DFT results

Crystal; Method; Result
junction between InAs and Al0.125Ga0.875As0.3125Sb0.6875, coherently strained to (110)-oriented InAs; HSE06 + SOC; "CBO (Al0.125Ga0.875As0.3125Sb0.6875 relative to InAs) 0.604 eV; VBO (InAs relative to Al0.125Ga0.875As0.3125Sb0.6875) -0.481 eV; theoretical energy gap of InAs 0.300 eV; theoretical energy gap of Al0.125Ga0.875As0.3125Sb0.6875 0.423 eV"
junction between GaAs and InxGa1−xAs (x = 0.25), coherently strained to (001)-oriented GaAs; HSE06 + SOC; "CBO (In0.25Ga0.75As relative to GaAs) -0.244 eV; VBO (GaAs relative to In0.25Ga0.75As) -0.110 eV; theoretical energy gap of GaAs 1.304 eV; theoretical energy gap of In0.25Ga0.75As 0.950 eV"